Computed values

formula  system  method  remark  result
O vacancy close to the SiO2/Al0.25Ga0.75N interface for the two polar orientations of Al0.25Ga0.75N  amorphous SiO2 on Al0.25Ga0.75N(0001) (metal polarity), interface 1, 5.6 Å into the SiO2, Si coordination 2  HSE  one site in one model; not converged with the cell's size; this method missed its lab check  effective correlation energy U (charge +1) 0.05 eV
V_Ga near the interface of pseudomorphic Al0.25Ga0.75N on GaN(0001)  in GaN, 4.2 Å from interface 2 (GaN (000-1), N face, against Al0.25Ga0.75N), 4 N neighbours  TASK  one site in one model; the defect moves or rebonds away from this site; includes a wider rearrangement of the stack; a broken-symmetry spin state; the same calculation in HSE06 missed its lab check  effective correlation energy U (charge +2) -0.97 eV
interstitial O near the interface of SiO2 on 4H-SiC(11-20)  1.7 Å into the 4H-SiC from interface 2, bonded to 3 Si at charge +2, bonded to 1 C + 1 Si at charge -2  HSE  one site in one model; includes a wider rearrangement of the stack; the defect moves or rebonds away from this site; not converged with the cell's size; this method missed its lab check  effective correlation energy U (charge +1) -1.27 eV
O vacancy near the a-Al2O3/ZnO(11-20) interface  at a depth of 5.3 Å in amorphous Al2O3 from interface 2, 3-fold coordinated by Al  HSE  one site in one model; a nearby site is lower; a lower state of another sort isn't counted; not converged with the cell's size; a lower structure may be missing; this method missed its lab check  effective correlation energy U (charge +1) -1.98 eV
V_Si near the SiO2/Si(111) interface  d = 1.5 Å into Si from interface 2, 4 bonded Si neighbours  HSE  one site in one model; the defect moves or rebonds away from this site; includes a wider rearrangement of the stack; this method missed its lab check  effective correlation energy U (charge +1) 0.28 eV
Hf on Al's site near the interface of amorphous HfO2 on amorphous Al2O3  0.4 Å into the amorphous Al2O3 from interface 1, at a site bonded to 5 O  TASK  one site in one model; not converged with the cell's size; the same calculation in HSE06 missed its lab check  effective correlation energy U (charge 0) 0.23 eV
vacant O site near the interface of orthorhombic-phase Hf0.5Zr0.5O2(100) on amorphous Al2O3  at a depth of 3.9 Å in amorphous Al2O3 from interface 2, 3-fold coordinated by Al  r²SCAN  one site in one model; a nearby site is lower; a lower state of another sort isn't counted; includes a wider rearrangement of the stack; not converged with the cell's size; a lower structure may be missing; the same calculation in HSE06 missed its lab check  effective correlation energy U (charge +1) -1.32 eV
P substituting for In near the interface of Al2O3 with In-terminated InP(001)  at 0.4 Å into InP off interface 1, the cation-terminated InP (001) upper face bordering Al2O3, with bonds to 3 O and 2 P  TASK  one site in one model; a charge may be bound only by the small cell; the same calculation in HSE06 missed its lab check  effective correlation energy U (charge 0) 0.92 eV; effective correlation energy U (charge -1) -0.10 eV